Formula & Symmetry & Case & Functional & Remark & Result \\
\hline
Re2Al & I4/mmm & jump of one host Al atom into a neighboring Al vacancy, 2.98 Å jump with fractional vector -1, 0, 0 & LAK + a wind-force scattering model & the same calculation in r2SCAN missed its lab check; the calculated sign isn't robust; its sign is often wrong in transition metals & electron-wind coefficient K = Z*_wind ρ for current along the jump (negative for a push along the electron flow) 22 micro-ohm cm \\
amorphous In-Ga-Zn oxide (In:Ga:Zn = 2:1:2) & - & O atom (neighbours Zn at 1.90 Å (which has 4 O), In at 2.13 Å (6 O), In at 2.15 Å (5 O); 3.86 Å from the defect) at an O vacancy holding one H (charge -1; as H on metal; the missing O was bonded to 3 In and 1 Ga; nearest metals Ga at 1.6 Å, In at 2.2 Å, In at 2.4 Å, In at 2.5 Å and Ga at 3.4 Å) & HSE06 ΔSCF on r2SCAN geometries & not checked against measurements; a learned potential made the glass; it may ionize in a larger cell; metals trap two of the electrons, and in HSE06 such forms are almost never as stable as charge +1; includes a lasting rearrangement of the glass; without the cell's charged background, about 0.2 eV higher per unit of positive charge & ΔE_B(O 1s) with respect to the pristine-film O average -0.74 eV \\
gas-phase reaction B(NEtMe)3 → B(NEtMe)2 + NEtMe & - & - & CCSD(T)//PBE0-D3(BJ) & not checked against measurements & bond dissociation enthalpy, ΔH_298 454.7 kJ/mol \\
HfO2 in the tetragonal P42/nmc structure with Gd replacing 12.5% of the cations, charge-balanced by vacancies on 3.12% of the O sites & - & film constrained in plane to the (111) net of the polar phase, biaxially strained by -2%, own lowest-energy orientation, alloy modeled by one Hf28Gd4O62 SQS & LDA & not checked against measurements; the tetragonal cell is distorted, and is tetragonal only on average & pseudocubic lattice parameter, shortest axis 5.050 Å; second-longest pseudocubic lattice parameter 5.054 Å; long-axis lattice parameter of the pseudocubic cell 5.061 Å \\
bare Ru(0001) & - & reaction [C5H6O2]H* + Ta(NMe2)5 → [C5H6O2]Ta(NMe2)4* + HNMe2 (Ta(NMe2)5 = pentakis(dimethylamido)tantalum) at a full inhibitor layer of acetylacetone (enol) (bound by Hacac → C5H7O2* + ½ H2; 2.5 per nm²), less one molecule per cell,, 1.57 nm² cell, gas at 10 Pa & transition-state theory on r2SCAN+rVV10 & not checked against measurements; with estimated vibrations & log10 of the site-normalised net rate (s⁻¹) at 150 °C, parallel reactions not considered 1.7; log10 of the site-normalised net rate (s⁻¹) at 250 °C, parallel reactions not considered 0.1; log10 of the site-normalised net rate (s⁻¹) at 350 °C, parallel reactions not considered -1.0 \\
amorphous SiO2 with 4.1 OH per nm² & - & reaction [CH3O3S]* + HfCl4 → Cl* + [CH3O3S]HfCl3 at a full inhibitor layer of methanesulfonic acid (bound by MeSO3H + OH* → CH3SO3* + H2O; 3.4 per nm²), 1.45 nm² cell & HSE06-D3(BJ)//r2SCAN+rVV10 & not checked against measurements; one patch of a glass that a learned potential made; the slab has a lower form & ΔE‡ relative to the separated reactants -0.09 eV; reaction barrier from the adsorbed state 1.30 eV; reaction energy to the adsorbed products, relative to the separated reactants -0.95 eV; reaction energy from the separated reactants to the separated products 0.48 eV \\
In-doped wurtzite Al0.67Sc0.33N with In on 16.7% of cation sites & - & unstressed, one Al24Sc16In8N48 SQS, uniform polarity inversion across the flat-layer hexagonal state & r2SCAN & the same calculation in r2SCAN+rVV10 missed its lab check; real films switch at far lower fields & intrinsic coercive field from the maximum slope of the switching path, forward 16.5 MV/cm; E_c (intrinsic, max. path slope, backward) 16.9 MV/cm \\
MoSi2 (molybdenum disilicide) & - & (210) facet, C11b structure, unreconstructed, vicinal to (110) & LDA on rescaled PBEsol geometries & not checked against measurements & surface energy σ 2.77 J m-2 \\
reaction Ti(N(CH3)2)Cl* → TiCl* + N(CH3)2* on Si-terminated C49-TiSi2(021) (axes a < c < b) & - & - & harmonic transition-state theory on optB88-vdW//rev-vdW-DF2 & the same calculation in rev-vdW-DF2 missed its lab check on barriers & log₁₀ of the forward rate constant k_f (s⁻¹) at 200 °C 10.4; log₁₀ of the forward rate constant k_f (s⁻¹) at 300 °C 10.9; log₁₀ of the forward rate constant k_f (s⁻¹) at 400 °C 11.2; 300 °C reverse rate constant per site at unit coverages, log10(k/s⁻¹) 9.4 \\
isolated system of two neutral strontium atoms & - & most stable electronic state found within the spin-unrestricted approach & scalar-relativistic r2SCAN & - & twice the total spin projection (2S_z) at 0.35 Å 0.00; twice the total spin projection (2S_z) at 0.4 Å 0.00; twice the total spin projection (2S_z) at 0.45 Å 0.00; twice the total spin projection (2S_z) at 0.5 Å 2; twice the total spin projection (2S_z) at 0.6 Å 0.00; twice the total spin projection (2S_z) at 0.7 Å 0.00 \\
Sr-doped monoclinic ZrO2 (P21/c) with Sr on 3.12% of cation sites and charge-compensating vacancies on 1.56% of O sites & - & film constrained in plane to the (001) net of the polar phase, biaxially strained by +1%, own lowest-energy orientation, alloy modeled by one Zr31SrO63 SQS & LDA & not checked against measurements & direction-averaged clamped-strain static permittivity 20.1; static ε^S_33 in the film frame, long axis along the normal and twofold axis in the plane 16.6; ⟨ε_∞⟩ 5.25; smallest principal value of ε_r^S (static) 16.4; median principal value of the static relative permittivity tensor, constant strain 21.5; highest principal component of the static clamped-strain permittivity 22.3 \\
cubic yttria & Ia-3, no. 206 & cerium on the yttrium site, site 8a, first coordination shell 6 × O, average site–O distance 2.28 Å & DD-RSH-CAM & less sure for a partly filled d or f shell; the carriers may be the host's own; a charge may not be stable; the host's gap may be too wide; not checked against measurements & (0/−) thermodynamic transition level above the valence band edge 6.40 eV; (0/−) thermodynamic transition level below the conduction band edge 0.68 eV \\
otherwise H-saturated Si(001)-2×1 with in-plane strain ε∥ = −3.0% & - & reaction Cl* + H* → HCl(g) (recombinative desorption; both atoms leave one Si atom) with both atoms from the first of two neighbouring top atoms that aren't dimerised (SiH-Cl and SiH-H), 2.22 nm² supercell & ωB97M-V//r2SCAN+rVV10 & r2SCAN+rVV10 missed its lab check on barriers & activation energy E_a 2.89 eV; reverse barrier from the adsorbed products 0.65 eV \\
amorphous InGaZnO4 generated with a cooling rate of 270 K/ps & - & Zn atom (bonded to 4 O; 3.72 Å from the defect) at an O vacancy holding one H (charge -1; as H on metal; the missing O was bonded to 2 In and 1 Ga; nearest metals Zn at 1.7 Å, In at 2.0 Å, In at 2.5 Å, Zn at 3.0 Å and Ga at 3.5 Å) & HSE06 on r2SCAN geometries & such values missed their lab check; a learned potential made the glass; it may ionize in a larger cell; metals trap two of the electrons, and in HSE06 such forms are almost never as stable as charge +1 & ⁶⁷Zn NMR quadrupolar coupling parameter C_Q -20.0 MHz \\
thermal ALD of RuSi on Ru/Si-terminated CsCl-type RuSi(110) from Ru(chd)(CO)3, then SiCl4, then H2 & - & doses: 10 Pa for 2 s then 100 Pa for 10 s then 100 Pa for 10 s, with 5 s purges, chd: 1,3-cyclohexadiene & a mean-field microkinetic model on optB88-vdW//rev-vdW-DF2 (worse than guessing on published processes) & this model missed its lab check; growth from the precursor alone may be false; the model has no sink for the precursor's carbon, so any that stays limits growth; some by-products' volatility is assumed; unlimited, CVD-like growth from an endless supply of gas, off the film's composition, with solid C favoured & net Ru loading per cycle at T = 400 °C 5.4 atoms/nm²; net Si loading per cycle at T = 400 °C 1.6 atoms/nm² \\
SiO2-capped Si0.75Ge0.25(110) pseudomorphically strained to silicon & - & Si atom (bonded to 4 O at 1.57 to 1.74 Å; 2.4 Å from the defect's centre; 2.2 Å into the amorphous SiO2 from the interface) at interstitial H (charge +1; 3.0 Å into the amorphous SiO2 from the interface) in a stack & r2SCAN ΔSCF on HSE06 geometries & atoms' shifts narrowly missed their lab check; one small model of the interface; the frozen core made Si's shifts 12% too large in test molecules & defect-induced shift in the Si 2p binding energy of the same atom 1.46 eV \\